Simulation summary

crystal, symmetry, method, computed minimum direct energy gap [eV], computed E_gap with SO coupling [eV], theoretical density [g/cc], decomposition energy (negative if stable) [meV per atom]
tetragonal magnesium zinc selenide MgZn₃Se₄, I-42m, r2SCANh, 2.78, 2.65, 4.72, 11